crystal; symmetry; system; method; remark; result
tetragonal Ta₂WTiC₄; I-4m2; (100) face, film thickness 11.0 Å; rMS-RPBEl; -; vacuum work function 3.45 eV
Y₃Co₂; -; film, in (0001) orientation,, around 12 angstroms thick, outermost yttrium swapped out for lanthanum; GGA-PBEsol; -; D(E) averaged from about 0.2 eV below to about 0.2 eV above E_F 0.588 states/eV per atom
monoclinic La₄FeRuRh₂Ge₈; Cm; -; GGA-PBEsol; -; volume per atom 19.6 A^3/atom
In3GaAl2N6; C2; Zn substituting for Al, 1 in 8; GGA-PBEsol; -; energy of substitution 4.19 eV
orthorhombic YFBr₂; Immm; atomically thin sheet, 2 layers thick; HSE06+D3; -; cleavage energy 0.13 J/m^2
L12 trinickel silicide; -; Re dopant on a Si site, 1 in every 8 substituted; GGA-PBEsol; -; D(E) averaged from about 0.4 eV below to about 0.4 eV above E_F 0.642 states/eV per atom
orthorhombic Y₃Co; Pnma; (001) face, film thickness 15.4 Å; BEEF-vdW; -; vacuum work function 3.47 eV
RuTlOCl₄; -; S dopant on a Cl site in a sheet, 1 in every 16 substituted; r²SCAN; -; D(E) averaged from about 0.4 eV below to about 0.4 eV above E_F 0.365 states/eV per atom
monoclinic Hf₂ZrTiSe₈; P2/m; atomically thin sheet, 1 layer thick; r²SCAN; -; CBM depth below vacuum 5.32 eV
tetragonal Sc₅Ru₄Au; P4/mmm; -; HSE; -; D(E) averaged from about 0.2 eV below to about 0.2 eV above E_F 0.397 states/eV per atom
SrAg4Ge2; Cmmm; (100) surface, 4.4 Å film; HISS; -; computed band gap E_g 0.00 eV
orthorhombic Ca₂Zn₃Ge; Pmc2₁; -; LDA; doubtful: it includes the strain energy of another functional's geometry; E_form -0.40 eV atom⁻¹
orthorhombic VGaO₃; Cmcm; (010) face, film thickness 18.1 Å; GGA-PBEsol; not the ground state; magnetization M 0.40 μB/atom
monoclinic La₂ZnIrO₆; P2₁/c; -; HSE; -; computed band gap E_g 1.40 eV
tetragonal BaTi₄O₆; P4/mmm; -; PBEsol+DMFT; -; "highest long-lived on-site d-electron moment in the paramagnetic (PM) phase 0.252 μB; highest instantaneous on-site magnetic moment of the d electrons 1.463 μB"
tetragonal MnFe₄Pt₄Ni; P4mm; Ru dopant on a Fe site (site 2 of 4), with 25% ruthenium; PBEsol+DMFT; not the ground state; "highest long-lived on-site d-electron moment in the paramagnetic (PM) phase 3.691 μB; highest instantaneous on-site magnetic moment of the d electrons 3.825 μB"
orthorhombic LuFeO₃; -; (100) face, film thickness 8.3 Å; r²SCAN; -; valence band maximum below the vacuum level 4.89 eV
ZrPd2O6; P-31m; -; SevenNet-l3i5 (machine-learned potential); -; E_form -1.27 eV atom⁻¹
tetragonal MgGa₂; I4/mmm; (110) face, film thickness 6.4 Å; GAM; doubtful; D(E) averaged from about 0.2 eV below to about 0.2 eV above E_F 0.388 states/eV per atom
hexagonal Hf₂GaC; P6₃/mmc; (11-20) face, film thickness 8.1 Å; BEEF-vdW; -; vacuum work function 3.45 eV
Hf3GaC; Cmcm; neutral C vacancy, 30-atom cell; GGA-PBEsol; -; D(E) averaged from about 0.4 eV below to about 0.4 eV above E_F 0.623 states/eV per atom
tetragonal SrAu₂Zn₂; I4/mmm; (100) face, film thickness 4.2 Å; GGA-PBEsol; -; specific surface energy 0.90 J/m^2
trigonal Co₂AuCuSn₄; P-3m1; (10-10) face, film thickness 3.5 Å; HSE; -; "D(E) averaged from about 0.2 eV below to about 0.2 eV above E_F 0.401 states/eV per atom; spin polarization around the Fermi energy 9.01 %; largest local spin magnetic moment μ_spin 2.049 μB"
hexagonal IrAl₃; P6₃/mmc; Ga dopant on an Al site (11-fold site), with 16.7% gallium; LDA; -; D(E) averaged from about 0.4 eV below to about 0.4 eV above E_F 0.248 states/eV per atom